| crystal | space group | case | method | remark | result |
|---|---|---|---|---|---|
| orthorhombic RbGaH₂ | Pnma, no. 62 | - | LDA | - | calculated largest gap near E_F 1.129 eV; calculated HOMO-LUMO energy gap ΔE_HL 1.129 eV |
| InGa3P2As2 | P-4m2 | neutral H interstitial, 32-atom cell | r2SCAN | - | maximum host-atom displacement 0.452 angstrom |
| orthorhombic WMoCrC₃ | Amm2, no. 38 | - | MS-B86bl | - | V/N 9.7 A^3/atom |
| Ti3WZn2 | P4/mmm | - | r2SCAN | - | unit cell dimension a 3.188 angstrom; unit-cell parameter c 9.226 angstrom |
| (10-11) trigonal RhPd surface | P-3m1, no. 164 | 9.1 Å film | LDA | - | electronic DOS in a window of about ±0.2 eV centered on the Fermi energy 1.940 states/eV per atom |
| (001) orthorhombic Pt₄Sn surface | Imma, no. 74 | 22.0 Å film | r²SCAN+SOC | - | vacuum work function 5.05 eV |
| SiO2 | P1 | Sb substituting for Si (site 1 of 4), 1 in 16 | PBEsol | - | ΔE_sub 6.25 eV |
| (110) cubic AuBi surface | Fm-3m, no. 225 | 18.6 Å film | PBEsol | - | vacuum work function 4.51 eV |
| (100) tetragonal SrRuIrSi₂ surface | I-4m2, no. 119 | 10.4 Å film | HSEsol | - | vacuum work function 3.96 eV |
| Sn2Se3 | P-3m1 | sheet, 1 layer | LDA | - | calculated bandgap 0.00 eV |
| (10-11) trigonal Sr₆Pt₂Au surface | P-31m, no. 162 | 9.5 Å film | r2SCAN | - | electronic DOS in a window of about ±0.2 eV centered on the Fermi energy 0.544 states/eV per atom |
| monoclinic SrCuNiF₆ | C2, no. 5 | - | PBEsol | - | V/N 13.8 A^3/atom |
| trigonal Yb₂GdIn₃ | P-3m1, no. 164 | - | LDA | doubtful: it includes the strain energy of another functional's geometry | energy of mixing ΔE_mix (reference states: YbIn and GdIn, both in space group Pm-3m) 3.863 meV atom⁻¹ |
| tetragonal InGa₂Te₄ | I-4, no. 82 | Ga_In⁰ center, 35-atom cell | MS0 | - | electronic DOS in a window of about ±0.4 eV centered on the Fermi energy 0.478 states/eV per atom |
| CaAu2Ge2 | I4/mmm | Sb substituting for Ge, 1 in 10 | PBEsol | - | ΔE_sub 0.20 eV |
| Cs3PtO4 | I4/mmm | - | r2SCAN | - | electronic DOS in a window of about ±0.4 eV centered on the Fermi energy 0.938 states/eV per atom |